DFT results

Crystal, System, Method, Remark, Result
hydrogen-terminated silicon (100) in the 2×1 reconstruction (one H at each end of every dimer), "recoil ejection of H from the surface, kick 25° from the outward normal at a random open azimuth to the H atom, which has 1 H-Si bond to the surface and is outermost, 1.18 nm² cell at 0 K", PBEsol on r2SCAN geometries, the same calculation in r2SCAN missed its lab check on differences between elements' cohesive energies, frozen-atom removal energy (to take neutral H far away with every atom frozen) 3.51 eV
chlorine-terminated Si0.5Ge0.5 (100) in the 2×1 reconstruction with singly capped dimer atoms, "recoil ejection of GeCl from the surface, kick along the outward normal to the group GeCl as a whole, which has 1 Ge-Ge and 2 Ge-Si bonds to the surface and whose Ge lies 2.07 Å below the highest atom, 1.22 nm² cell at 0 K", r2SCAN meta-GGA, not checked against measurements, frozen-atom removal energy (to take neutral GeCl far away with every atom frozen) 5.26 eV
rearranged form of amorphous Si3N4 with NH2 and NH, "recoil ejection of NH from the surface, kick along the outward normal to the group NH as a whole, which has 2 N-Si bonds to the surface and whose N lies 2.12 Å below the highest atom, 1.16 nm² cell at 0 K", r2SCAN+rVV10 on r2SCAN geometries, not checked against measurements; a learned potential made the glass, frozen-atom removal energy (to take neutral NH far away with every atom frozen) 7.40 eV
a-SiO2 surface model carrying 1.4 free OH per square nanometre, "recoil ejection of O from the surface, outward normal impulse on the oxygen atom, bound to the surface via 2 silicon neighbors and recessed 0.64 Å from the highest atom, 1.45 nm² simulation cell at 0 K", HSE06 on r2SCAN geometries, not checked against measurements; a learned potential made the glass, frozen-atom removal energy (to take neutral O far away with every atom frozen) 9.07 eV